Calculated properties

orthorhombic Mg$_{2}$Hg(100) [Pnma, orthorhombic], film thickness 9.2 Å by PBEsol => surface energy γ 0.76 J/m^2
orthorhombic zinc monoantimonide(100), film thickness 9.4 Å by MACE-MPA-0 (machine-learned potential) => surface energy γ 0.34 J/m^2
trigonal Zn$_{4}$SSe$_{2}$Te(11-20) [P3m1, trigonal], film thickness 4.0 Å by MACE-MPA-0 (machine-learned potential) => surface energy γ 0.18 J/m^2
monoclinic hafnia(001), film thickness 5.2 Å by RPBE (remark: doubtful: it includes the strain energy of another functional's geometry) => surface energy γ 0.97 J/m^2
rhombohedral AsP(11-20) [R3m, rhombohedral], film thickness 16.3 Å by LDA (remark: doubtful: it includes the strain energy of another functional's geometry) => surface energy γ 0.83 J/m^2
orthorhombic ordered Sn$_{0.5}$Si$_{0.5}$O$_{2}$(010) [Cmmm, orthorhombic], film thickness 12.8 Å by rigid-ion Morse (force field) => surface energy γ 1.94 J/m^2
HfSnO4 [P21/c], (001) surface, 10.7 Å film by LDA (remark: doubtful: it includes the strain energy of another functional's geometry) => surface energy γ 1.77 J/m^2
cubic Li$_{2}$PtSb(110) [F-43m, cubic], film thickness 18.0 Å by MACE-MPA-0 (machine-learned potential) => surface energy γ 0.62 J/m^2
orthorhombic ordered Hf$_{0.5}$Ti$_{0.5}$N(001) [Pmmn, orthorhombic], film thickness 12.5 Å by SevenNet-l3i5 (machine-learned potential) => surface energy γ 2.41 J/m^2
monoclinic Hf$_{6}$CN$_{5}$(100) [C2/m, monoclinic], film thickness 20.3 Å by PBEsol => surface energy γ 1.57 J/m^2
CsCl-type SiCo(110) [Pm-3m, cubic], film thickness 17.7 Å by PBE => surface energy γ 0.86 J/m^2
tetragonal strontium carbide(110) [I4/mmm, tetragonal], film thickness 8.7 Å by r2SCAN => surface energy γ 0.42 J/m^2
half-Heusler ZrCoBi(110), film thickness 8.7 Å by SevenNet-0 (machine-learned potential) => surface energy γ 1.07 J/m^2
trigonal InGa$_{5}$P$_{3}$As$_{3}$(10-10) [P31m, trigonal], film thickness 12.0 Å by PBE => surface energy γ 0.48 J/m^2
trigonal HfTi$_{2}$N$_{3}$(10-10) [P-3m1, trigonal], film thickness 5.3 Å by vdW-DF (remark: doubtful: it includes the strain energy of another functional's geometry) => surface energy γ 2.67 J/m^2
Co2PBr [P-6m2], (11-20) surface, 4.9 Å film by PBE => surface energy γ 0.53 J/m^2
ThCr2Si2-type BaZn$_{2}$P$_{2}$(100), film thickness 5.9 Å by AM05 (remark: doubtful: it includes the strain energy of another functional's geometry) => surface energy γ 1.05 J/m^2
cubic NbCoPb(110) [F-43m, cubic], film thickness 8.5 Å by LDA (remark: doubtful: it includes the strain energy of another functional's geometry) => surface energy γ 2.11 J/m^2
cubic gold(110) [Im-3m, cubic], film thickness 11.7 Å by MACE-MPA-0 (machine-learned potential) => surface energy γ 0.73 J/m^2; vs measured: Au (fcc, Fm-3m): mean surface energy 1.4 J/m² (solid surface tension)
aluminum nitride(10-10), film thickness 5.4 Å by MS2 (remark: doubtful: it includes the strain energy of another functional's geometry) => surface energy γ 2.14 J/m^2
orthorhombic Fe$_{3}$Co(010) [Cmmm, orthorhombic], film thickness 4.0 Å by PBE => surface energy γ 2.34 J/m^2
rhombohedral ScInO$_{3}$(11-20) [R3c, rhombohedral], film thickness 8.1 Å by MACE-MPA-0+D3(BJ) (machine-learned potential) => surface energy γ 1.65 J/m^2
D022 TaPd$_{3}$(100), film thickness 3.9 Å by LDA (remark: doubtful: it includes the strain energy of another functional's geometry) => surface energy γ 2.52 J/m^2
D022 niobium trialuminide(100) [I4/mmm, tetragonal], film thickness 7.6 Å by PBE (remark: doubtful: it includes the strain energy of another functional's geometry) => surface energy γ 2.10 J/m^2
rhombohedral AlCu(11-20) [R-3m, rhombohedral], film thickness 9.6 Å by PBEsol => surface energy γ 1.31 J/m^2
orthorhombic PdPtGeSi(100) [Pmn2$_{1}$, orthorhombic], film thickness 7.1 Å by PBE (remark: doubtful: it includes the strain energy of another functional's geometry) => surface energy γ 1.37 J/m^2
fluorite-type cobalt disilicide(111), film thickness 15.3 Å by optB88-vdW (remark: doubtful: it includes the strain energy of another functional's geometry) => surface energy γ 1.57 J/m^2
hexagonal chromium disilicide(0001), film thickness 6.3 Å by LAK (remark: doubtful: it includes the strain energy of another functional's geometry) => surface energy γ 1.92 J/m^2
monoclinic Li2ZrO3 [C2/c], (010) surface, 13.6 Å film by SevenNet-0 (machine-learned potential) => surface energy γ 2.10 J/m^2
CsCl-type ruthenium monosilicide(110) [Pm-3m, cubic], film thickness 8.2 Å by r2SCAN => surface energy γ 1.74 J/m^2
beta-tin(100), film thickness 11.9 Å by CHGNet 0.3.0 (machine-learned potential) => surface energy γ 0.14 J/m^2; vs measured: Sn (I41/amd): mean surface energy 0.673 J/m² (at melting point, in vacuum, zero creep)
WMoGeSi3 [Amm2], (010) surface, 6.8 Å film by PBEsol => surface energy γ 2.33 J/m^2